First-principles data

1T-palladium diselenide, 2D slab, 1-layer slab by r2SCAN+rVV10 (remark: doubtful: it includes the strain energy of another functional's geometry) -> formation energy -0.21 eV per atom
La2Co4SiGeN2 in Amm2 by DFT-HSE06 (remark: doubtful) -> formation energy -0.63 eV per atom
ZrInTe in I4/mmm by DFT-HSE06 (remark: doubtful: it includes the strain energy of another functional's geometry) -> formation energy -0.68 eV per atom
AuCuNi6Hf8 in Cm by DFT (LDA) (remark: doubtful: it includes the strain energy of another functional's geometry) -> formation energy -0.45 eV per atom